Computed values

crystal & space group & system & theory & remark & mean density of states in a window of roughly ±0.4 eV centred on EF [states/eV per atom] \\
\hline
AuAlZn & P4/mmm & 4 + 4 superlattice & PBEsol & - & 0.312 \\
Ti2Co3Ir3 & R-3m, rhombohedral & 1 + 1 superlattice & HSE06 & doubtful: a missing or small moment may come from starting with too little spin, or none & 0.578 \\
Pt3PdCoNiSi3Ge3 & Pm, monoclinic & 1 + 1 superlattice & HSE12s & - & 0.122 \\
delta′-NbN & P63/mmc, hexagonal & - & rev-vdW-DF2 & - & 0.216 \\